According to r2SCAN+U, Si$_{4}$O$_{7}$ (space group No. 148) has an atomic volume of 15.5 Å³ per atom.
At the r2SCAN+rVV10 level, the (0001) surface of HgAs2 (space group P-3m1) shows a surface energy σ of 0.19 J/m².
At the r2SCAN meta-GGA level, BaY$_{2}$Mg$_{2}$C$_{3}$ (space group No. 2) shows a formation enthalpy of -0.27 eV per atom.
According to r2SCAN+U, FeScMoO$_{4}$ (space group No. 74) has a magnetic moment of 0.00 μB/atom.
According to r2SCAN meta-GGA, VPdGe (space group No. 119) has an atomic volume of 17.1 Å³ per atom.
According to DFT (PBEsol), Zr$_{2}$TiCo$_{3}$NiSn$_{3}$ (space group No. 156) has an atomic volume of 16.5 Å³ per atom.
According to r2SCAN meta-GGA, CuHfF2 (space group P-4) (remark: the magnetic order is undecided) has a maximum local magnetic moment of 0.07 μB, a J$_{s}$ of 0.00 T, an abs(P(E$_{F}$)) of 1 % and an energy advantage of parallel spin alignment over the best alternative arrangement of 1 meV per magnetic atom.
According to r2SCAN+U, CuHgO$_{2}$ (space group No. 92) has a magnetic moment of 0.00 μB/atom.